Calculated properties

Task: estimate the r2SCAN meta-GGA result for ScV2 [I4/mmm].
Answer: mean net atomic charge of Sc from Bader analysis 1.26 e and mean net atomic charge of V from Bader analysis -0.63 e

Q: What does r²SCAN+rVV10 give for C13H10FNO [P21]?
A: The mean net atomic charge of C from Bader analysis is 0.16 e, the mean net atomic charge of H from Bader analysis is 0.11 e, the mean net atomic charge of O from Bader analysis is -1.23 e, the mean net atomic charge of N from Bader analysis is -1.33 e and the mean net atomic charge of F from Bader analysis is -0.69 e.